Task: estimate the GFN1-xTB (tight binding) result for zinc-blende AlAs (F-43m) (-2.4% biaxial strain in the (110) plane).
Answer: strain-induced change in total energy 9.171 meV atom⁻¹ and avg. in-plane stress (+ = tension) -2.792 GPa

Q: What does RPBE give for ordered Sc₀.₅Al₀.₅N (No. 129) (+2.4% (001) biaxial strain, out-of-plane dimension fixed)?
A: The strain-induced change in total energy is 14.49 meV atom⁻¹ and the avg. in-plane stress (+ = tension) is 8.980 GPa.

Q: What does GFN1-xTB (tight binding) give for moissanite-6H (carborundum) ((112̄0)-plane biaxial strain: +1.6%)?
A: The strain-induced change in total energy is 8.009 meV atom⁻¹ and the avg. in-plane stress (+ = tension) is 6.977 GPa.

Task: estimate the PET-OMAD-S (machine-learned potential) result for aluminium (No. 225) (uniaxially strained by +2% along [001], zero transverse strain).
Answer: strain-induced change in total energy 2.366 meV atom⁻¹ and stress along the uniaxial loading direction (positive for tension) 2.276 GPa

Task: estimate the Stillinger-Weber (force field) result for wurtzite gallium(III) nitride (+1.6% (112̄0) biaxial strain, out-of-plane dimension fixed).
Answer: strain-induced change in total energy 8.767 meV atom⁻¹ and avg. in-plane stress (+ = tension) 7.465 GPa

Task: estimate the PET-OMat-S (machine-learned potential) result for yttrium hypocarbide (No. 166) (+3% [0001] uniaxial strain).
Answer: strain-induced change in total energy 4.704 meV atom⁻¹ and stress along the uniaxial loading direction (positive for tension) 2.162 GPa

Q: What does PET-OMat-S (machine-learned potential) give for titanium diantimonide (No. 140) ((001)-plane biaxial strain: +1.5%)?
A: The strain-induced change in total energy is 4.454 meV atom⁻¹ and the avg. in-plane stress (+ = tension) is 2.103 GPa.

Q: What does MACE-MPA-0 (machine-learned potential) give for TiSiC₂ (No. 156) (-1% [11̄00] uniaxial strain)?
A: The strain-induced change in total energy is 0.600 meV atom⁻¹ and the stress along the uniaxial loading direction (positive for tension) is -1.731 GPa.

Task: estimate the GFN1-xTB (tight binding) result for fcc Ir (Fm-3m) (+3.6% uniaxial strain along [001]).
Answer: strain-induced change in total energy 16.91 meV atom⁻¹ and stress along the uniaxial loading direction (positive for tension) 8.891 GPa

Task: estimate the PBEsol result for zincblende zinc(II) sulfide (No. 216) (-1.6% [111] uniaxial strain).
Answer: strain-induced change in total energy 2.054 meV atom⁻¹ and stress along the uniaxial loading direction (positive for tension) -1.933 GPa

Task: estimate the PET-OMAD-S (machine-learned potential) result for calcite calcium carbonate (+1.6% (0001) biaxial strain, out-of-plane dimension fixed).
Answer: strain-induced change in total energy 3.973 meV atom⁻¹ and avg. in-plane stress (+ = tension) 3.142 GPa

Task: estimate the PET-OMAD-S (machine-learned potential) result for AuCu3-type YPt₃ (+2% (001) biaxial strain, out-of-plane dimension fixed).
Answer: strain-induced change in total energy 15.30 meV atom⁻¹ and avg. in-plane stress (+ = tension) 7.143 GPa

Task: estimate the PBEsol+D3 result for lithium calcium germanate (No. 121) ((001)-plane biaxial strain: +3%).
Answer: strain-induced change in total energy 10.40 meV atom⁻¹ and avg. in-plane stress (+ = tension) 5.040 GPa

Q: What does PBEsol give for fluorite cadmium(II) fluoride (No. 225) (uniaxially strained by -3% along [001], zero transverse strain)?
A: The strain-induced change in total energy is 7.850 meV atom⁻¹ and the stress along the uniaxial loading direction (positive for tension) is -5.947 GPa.

Q: What does PBE give for ordered Sc₀.₅In₀.₅N (No. 156) ((0001)-plane biaxial strain: -2%)?
A: The strain-induced change in total energy is 8.831 meV atom⁻¹ and the avg. in-plane stress (+ = tension) is -4.646 GPa.

Task: estimate the PET-OMAD-S (machine-learned potential) result for cubic dimagnesium silicide (+1% (110) biaxial strain, out-of-plane dimension fixed).
Answer: strain-induced change in total energy 1.708 meV atom⁻¹ and avg. in-plane stress (+ = tension) 1.285 GPa